formula; theory; remark; result; experiment
monoclinic gallium(III) sulfide (010)/rhombohedral copper indium oxide (112̄0) junction; r²SCAN+rVV10; -; "work of separation 0.72 J/m²; interface dipole 1.85 eV"; -
rhombohedral barium hexafluorosilicate (101̄0)/silica (110) [I4̄2d] junction; r²SCAN+rVV10; -; "work of separation 0.79 J/m²; interface dipole 0.44 eV"; -
wurtzite-derived Zn₂PN₃ (100)/silica (101) [P4₁2₁2] junction; r²SCAN+rVV10; -; "work of separation 0.78 J/m²; interface dipole -0.37 eV"; -
bcc molybdenum (110)/skutterudite iridium triantimonide (110) junction; r²SCAN+rVV10; this method failed a lab check: work of separation; work of separation 2.94 J/m²; -
rhombohedral arsenic (0001)/hexagonal zinc sulfide (0001)A [4H polytype] junction; r²SCAN+rVV10; this method failed a lab check: work of separation; work of separation 0.51 J/m²; -
cubic silicon (111)/monoclinic ScAl₃N₄ (010) [wurtzite (11-20)] junction; r²SCAN+rVV10; -; "work of separation 1.95 J/m²; interface dipole 1.81 eV"; -
Fm-3m PtIn2(111) on R3m NiS(11-20); r²SCAN+rVV10; -; "work of separation 1.16 J/m²; shortest distance across 2.39 Å; contact potential -1.28 eV"; -
cubic thallium bromide (100)/cubic copper tantalum sulfide (100) junction; r²SCAN+rVV10; -; "work of separation 0.35 J/m²; interface dipole -1.72 eV"; -
orthorhombic Pd₇Se₄ (010)/tetragonal tellurium dioxide (100) junction; r²SCAN+rVV10; this method failed a lab check: work of separation; work of separation 0.34 J/m²; -
orthorhombic Pt₂Ge₃ (100)/hexagonal aluminum nitride (101̄0) junction; r²SCAN+rVV10; this method failed a lab check: work of separation; work of separation 1.55 J/m²; -
Ima2 Sr2In2O5(100) on I-42d CdSiAs2(101); r²SCAN+rVV10; -; "work of separation 1.02 J/m²; interface dipole -1.13 eV"; -
silver (001) deposited on titanium dioxide (110) (rutile structure); r²SCAN+rVV10; this method failed a lab check: a work of adhesion's change between two substrates; "work of separation 0.79 J/m²; work of adhesion (at most twice the metal's surface energy) 0.79 J/m²; contact angle 113 degrees"; -
P-6m2 WC(10-10) on I41md TaP(001); r²SCAN+rVV10; the work of separation and contact potential missed their lab checks; "work of separation 3.90 J/m²; contact potential 0.88 eV"; -
hexagonal gallium(II) sulfide (0001)/cubic SiC₂N₄ (111) junction; r²SCAN+rVV10; -; "work of separation 0.13 J/m²; shortest distance across 3.27 Å"; -
rhombohedral LaSb₅O₁₂ (101̄4)/rock-salt potassium iodide (110) junction; r²SCAN+rVV10; -; work of separation 0.32 J/m²; -
stannite Cu₂CdGeTe₄ (110)/cuprite cuprous oxide (110) junction; r²SCAN+rVV10; -; "work of separation 0.82 J/m²; interface dipole 0.53 eV"; -
Au(001) on C(0001) (graphite structure); r²SCAN+rVV10; this method failed its lab check; "work of separation 0.49 J/m²; work of adhesion (at most twice the metal's surface energy) 0.49 J/m²"; Au on C (diamond): work of adhesion 0.12 J/m² (liquid metal, contact angle)
I41/amd Sn(110) on Pnma LaYO3(001); r²SCAN+rVV10; this method failed a lab check: work of separation; work of separation 0.98 J/m²; -
NiAs-type rhodium monotelluride (101̄1)/wurtzite-stannite Cu₂MgSiSe₄ (010) junction; r²SCAN+rVV10; this method failed a lab check: work of separation; work of separation 0.30 J/m²; -
rhombohedral boron (101̄1)/trigonal tin diselenide (0001) junction; r²SCAN+rVV10; -; "work of separation 1.53 J/m²; interface dipole 0.32 eV"; -
cubic silicon (111)/rhombohedral chromium germanium telluride (0001) junction; r²SCAN+rVV10; -; "work of separation 0.80 J/m²; interface dipole -0.51 eV"; -
cubic lanthanum nitride (100)/tetragonal AlInAs₂ (001) [zincblende (100)] junction; r²SCAN+rVV10; -; "work of separation 1.44 J/m²; shortest distance across 1.85 Å"; -
cubic gallium phosphide (100)/tetragonal InGaP₂ (001) [zincblende (100)] junction, coincidence cell 3; r²SCAN+rVV10; -; work of separation 2.72 J/m²; -
BL Zn₃In₂S₆; r²SCAN+rVV10; this method failed a lab check: work of separation; work of separation 0.293 J/m²; -
osmium (0001) deposited on titanium dioxide (110) (rutile structure); r²SCAN+rVV10; this method failed a lab check: a work of adhesion's change between two substrates; "work of separation 1.01 J/m²; work of adhesion (at most twice the metal's surface energy) 1.01 J/m²; contact angle 136 degrees"; -
monoclinic Co₂Al₉ (101)/hexagonal tungsten disulfide (0001) junction; r²SCAN+rVV10; this method failed a lab check: work of separation; work of separation 0.72 J/m²; -
hexagonal palladium silicide (101̄0)/rutile iridium oxide (100) junction; r²SCAN+rVV10; -; "work of separation 2.62 J/m²; shortest distance across 1.67 Å; contact potential -1.40 eV"; -
C15 PrMg₂ (110)/cubic YAG (110) junction; r²SCAN+rVV10; this method failed a lab check: work of separation; work of separation 2.13 J/m²; -
cubic zinc selenide (111)A/trigonal lanthanum oxide (0001) junction; r²SCAN+rVV10; -; "work of separation 1.13 J/m²; shortest distance across 2.04 Å; interface dipole 1.14 eV"; -
P63/mmc AgCoO2(0001) on P63/mmc BN(0001); r²SCAN+rVV10; -; work of separation 0.43 J/m²; -
C2/c YNbO4(22-1) on Fd-3m Si(111); r²SCAN+rVV10; -; "work of separation 1.66 J/m²; interface dipole -1.52 eV"; -
rock-salt magnesium oxide (100)/cubic copper niobium selenide (100) junction; r²SCAN+rVV10; -; "work of separation 0.52 J/m²; interface dipole -1.38 eV"; -